Simulation summary

formula; case; theory; remark; result
decomposition of surface-bound AlH2 to surface-bound AlH and hydrogen adatom on Pt(111); -; rev-vdW-DF2; -; "d(Al–H) at the transition state for the bond being cleaved 2.56 angstrom; transition-state imaginary-mode wavenumber with immobile slab atoms, sign dropped 259 cm⁻¹; transition-state net Bader charge of the adsorbate 1.42 e; change in forward activation energy on including zero-point energy -0.02 eV"
alpha-quartz silica; beryllium incorporated on the silicon sublattice, charge -1, spin 1/2, about C1 symmetry, nucleus: O with 1 Si at 1.61 Å and 1 Be at 1.65 Å, with the most spin; r²SCAN on HSE06 geometries; the sign means little, as η is near 1; quadrupolar coupling constant χ of oxygen-17 7.50 MHz
Si(100)-(2×1) with two H per dimer, one on each dimer atom; reaction Si-H* + HfCp(NMe2)3 → Si-NMe2* + HfH(C5H5)(NMe2)2 (HfCp(NMe2)3 = (cyclopentadienyl)tris(dimethylamido)hafnium), 1.18 nm² supercell, gas pressure 10 Pa; transition-state theory on rev-vdW-DF2//r²SCAN+rVV10; "this method missed its lab check on sticking probabilities; a lower path may exist; with estimated vibrations"; log10 of the surface reaction rate constant relative to the adsorbed state, k in s⁻¹, T = 250 °C 1.9
ruthenium; migration of the Si_Ru–V_Ru pair, path: the lowest for long-range travel; r2SCAN meta-GGA; "a rival form or path lies close; the same calculation in PBEsol missed its lab check"; "ΔV_m (> 0 if the migration barrier rises under compression) 2.1 Å^3; ∂E_m/∂ε_biax in the (001) plane, tensile strain positive -89 meV/%; (∂E_m/∂ε)_min over orientations, uniaxial stress along [100], tension positive -74 meV/%; max. dE_m/dε over orientations (uniaxial stress ∥ [100], tensile ε > 0) 49 meV/%"
C substituting for one Al atom at a depth of 2.3 Å in Al-terminated θ-CuAl2(001); C displaced from the lattice site after relaxation; rev-vdW-DF2; "this method missed its lab check on pure metals; a whole plane shifted sideways, so it may depend on the slab's size; metastable, as a structure with a displaced host atom lies lower"; "energy cost of replacing one aluminum atom by carbon, relative to gaseous CH4 less 2 H2 and to solid aluminum 3.54 eV; energy of segregation from the corresponding site 4.7 Å deep to this site (negative if favorable) 0.04 eV"
dangling bond on an N atom bonded to three Ga, near the Al2O3–GaN(0001) interface; 1.1 Å into the GaN from interface 2, the N face, (000-1), of GaN against Al2O3, total charge 0, reaction: N-H + H′2 → N-H′ + HH′; HSE06 hybrid DFT; "one path at one site in one model; not checked against measurements"; "ΔE_IS relative to a lone neutral passivated DB and H2 gas 1.42 eV; transition-state energy E_TS referenced to the isolated neutral passivated dangling bond and H2(g) 3.31 eV; product-state energy referenced to the isolated neutral passivated defect and gaseous H2 1.42 eV"
In-Ga-Zn oxide (amorphous, 5:1:3 metal atomic ratio); "O atom (bonded to 3 In and 1 Zn; to 3 In without the defect; 3.63 Å from the defect) at an O vacancy holding one H (charge +1; as H on metal; the missing O was bonded to 2 In, 1 Ga and 1 Zn; nearest metals Ga at 2.0 Å, In at 2.3 Å, In at 2.5 Å, Zn at 2.5 Å and In at 3.4 Å)"; LAK on r²SCAN geometries; "such values missed their lab check; a learned potential made the glass; the sign means little, as η is near 1"; C_Q(¹⁷O) 2.32 MHz
B segregant at the N-terminated Ir(111)/TiN(111) coincidence interface; substituting on the most open Ir site, one solute atom per 1.02 nm², matched at 16:13 surface cells, rotated by 13.9°, TiN strained by 0.8% and 0.8%; r2SCAN meta-GGA; "not checked against measurements; an idealized interface, with no sites tried inside the TiN; the solute relaxes over 1 Å off that site"; E_seg vs. interstitial solute in bulk Ir (E_seg < 0: segregation favored) -0.62 eV
(001)-oriented tetragonal SrTiO3 with a clean SrO-terminated surface; etch step CH3F(g) → CH3 (on 1 O) + F (on 2 Sr) (CH3F breaking its C-F bond), 1.21 nm² surface cell; transition-state theory on RPBE//r²SCAN+rVV10; not checked against measurements; "log10 of the pseudo-first-order rate constant in s⁻¹ per free site, from the gas at 1 Torr and 25 °C -29.1; log10 of the pseudo-first-order rate constant in s⁻¹ per free site, from the gas at 1 Torr and 250 °C -15.6; log10 of the pseudo-first-order rate constant in s⁻¹ per free site, from the gas at 1 Torr and 600 °C -8.2"
amorphous InGaZnO4; "Ga atom (bonded to 4 O; 3.49 Å from the defect) at an O vacancy holding two H (charge 0; as two H on metals; the missing O was bonded to 2 Ga and 1 Zn; nearest metals Ga at 1.7 Å, Ga at 1.9 Å, Zn at 2.0 Å, Zn at 3.8 Å and In at 3.9 Å)"; r2SCAN meta-GGA; "such values missed their lab check; a learned potential made the glass"; "quadrupole interaction constant C_Q of the ⁷¹Ga nucleus 10.8 MHz; EFG asymmetry parameter η 0.43"
adatom of Se on free-standing monolayer WSe2 (2H) under 2% biaxial compression; -; HSE06 hybrid DFT; not checked against measurements; binding energy of the free neutral atom to the sheet (positive if bound) 0.91 eV
polar orthorhombic (Pca21) HfO2 with Al on 6.25% of the cation sites and compensating vacancies on 1.56% of the O sites; (001) film at -2% biaxial strain, one quasi-random Hf30Al2O63 cell, uniform polarization reversal with oxygen crossing the cation planes, through Pbcm; DFT (PBEsol); not checked against measurements; "polarisation switching barrier 133.7 meV per formula unit; relative energy of the reversed state (initial state = 0, dopants not redistributed) 13.4 meV per formula unit; c-axis spontaneous polarization, half the polarization change on switching 70.1 μC/cm²"